Computed values

CHGNet 0.3.0 (machine-learned potential) gives Sr$_2$Ag$_2$NiO$_2$Se$_2$ (space group I4/mmm) a second-order elastic constant C$_{44}$ of 7.03 GPa, a Voigt-Reuss-Hill Poisson ratio ν$_{VRH}$ of 0.386, a speed of sound (longitudinal, polycrystalline) of 3.507 km/s, a transverse wave speed c$_T$ in a polycrystalline solid of 1.514 km/s and a Debye temperature from elastic constants of 191.5 K. HSE06 hybrid DFT gives NaLiMnBr4 (space group I-4) a volume of 33.8 Å³/atom. r2SCAN meta-GGA gives Nb2AuC (space group R3m) a theoretical VBM–CBM gap of 0.00 eV. DFT (PBEsol) predicts that LiTaCoAl (space group F$\bar{4}$3m) (remark: without LO-TO splitting) has a maximum zone-center phonon frequency (no LO-TO splitting) of 510 1/cm. DFT (PBEsol) predicts that Ba$_3$Sc$_2$Bi$_4$ (space group C2/m) (remark: doubtful: the gap is so narrow that the bands may be inverted) has an orientationally averaged effective hole mass (harmonic average) of 0.411 mₑ. HSE06 hybrid DFT gives Li replacing Zn (Li$_{Zn}$) in Mg$_6$ZnAl (space group C2/m) (1 of 4 replaced) (remark: doubtful: it includes the strain energy of another functional's geometry) a ΔE$_{sub}$ of -0.16 eV. HSE06 hybrid DFT predicts that Sr$_3$LaPd$_4$As$_4$ (space group C2/m) has a volume of 23.3 Å³/atom. r²SCAN+D4 predicts that a CuIn$_3$(110) slab (space group P2$_1$/m) (t$_{film}$ = 10.6 Å) has a γ$_{surf}$ of 0.67 J m⁻². r²SCAN+rVV10 predicts that Cd replacing Bi (Cd$_{Bi}$) in GeBi$_2$Te$_4$ (space group R$\bar{3}$m) (1 of 8 replaced) has an a-axis length of 4.306 Å, a cell parameter along the c axis of 41.54 Å, an avg. dopant–NN distance (6 neighbors) of 3.081 Å and a volume change per atom of -2.410 %. DFT-LDA predicts that Si replacing P (Si$_{P}$) (site 4 of 4) in B$_3$P$_2$Sb (space group P3m1) (1 of 16 replaced) (remark: doubtful: it includes the strain energy of another functional's geometry) has a ΔE$_{sub}$ of 0.83 eV. DFT (PBEsol) predicts that WMoAl$_2$N$_4$ (space group P3m1) has a min. optical phonon freq. at Γ (imag. as negative) of 73.54 1/cm. HSE06 hybrid DFT predicts that neutral antisite Sb on the Mg sublattice (Sb$_{Mg}$) in MgCu$_2$SbS$_4$ (space group I$\bar{4}$2m) (32-atom supercell, referenced to the pure elements) (remark: doubtful: it includes the strain energy of another functional's geometry) has a defect formation energy of 3.91 eV.